Task: estimate the PBEsol ΔSCF on r²SCAN+rVV10 geometries result for a surface Hf atom (bonded to 6 O, and to N of the adsorbate; 1.5 Å below the adsorbate-free surface's top heavy atom) beside intact adsorbed HNEt2 on hydroxylated m-HfO2(-111) with terminal and bridging OH coverages of 2.3 and 2.3 nm⁻² (coverage 0.76 × 10¹⁴ cm⁻²) (remark: its lab check passed, but had no case like this; less sure for a transition metal in a compound).
Answer: Hf 4f7/2 core-level shift with respect to the substrate line 0.15 eV